According to r2SCAN-D4//ωB97X-D3(BJ), the ionizing collision of an electron with a free IrOF molecule producing IrO + F⁺ + 2e (remark: not checked against measurements; a ground state's spin is unsure) has a thermochemical onset at 0 K of 22.95 eV. At the B2GP-PLYP-D3(BJ)//ωB97X-D3(BJ) level, the gas-phase dissociative ionization e⁻ + HfCl3(OEt) → HfCl2(OEt) + Cl⁺ + 2 e⁻ (remark: not checked against measurements) shows a thermochemical onset at 0 K of 18.22 eV. According to r2SCAN-D4//ωB97X-D3(BJ), the gas-phase dissociative electron attachment e⁻ + PPhCl2 → PCl2 + Ph⁻ (remark: not checked against measurements) has a thermochemical onset at 0 K of 2.25 eV. According to CCSD(T)//ωB97X-D3(BJ), the ion-pair process e⁻ + AlBr3(CO) → [AlBr3]⁻ + [CO]⁺ + e⁻ (gas phase) (remark: not checked against measurements) has a thermochemical onset at 0 K of 12.92 eV.